At the SCAN level, rhombohedral Al3As4In4P3 [R3m] (under 6 GPa pressure) shows a calculated minimum direct energy gap of 1.133 eV.